HfSSe (R3m); PBE+D3(BJ); crystal density 7.003 g/cm3; mean nearest-neighbor separation 2.603 angstrom; cell length a 3.571 angstrom; lattice parameter c 18.65 angstrom; mean distance between the hafnium site and the 6 closest atoms 2.626 angstrom
hunchunite (Au₂Pb), -1.6% biaxial strain parallel to (001); r2SCAN (remark: doubtful: the k-mesh, or the interpolation on it, may be too coarse); crystal density 15.52 g/cm3; lattice strain perpendicular to the (001) planes 2.017 %
4H-silicon carbide, P63mc configuration 2 prior to optimization; PBEsol; crystal density 3.204 g/cm3; mean nearest-neighbor separation 1.888 angstrom; cell length a 3.083 angstrom; lattice parameter c 10.09 angstrom; minimum distance from Si to any other atom 1.887 angstrom [experimental value: density 3.2 g/cm³ (4H), a = 3.073, c = 10.053 Å (4H, 300 K, X-ray diffraction)]
Cd3BiAs (Cmme); PBEsol; crystal density 7.522 g/cm3; mean nearest-neighbor separation 2.768 angstrom; cell length a 7.933 angstrom; unit-cell parameter b 10.58 angstrom; lattice parameter c 6.535 angstrom; mean distance between the bismuth site and the 6 closest atoms 3.073 angstrom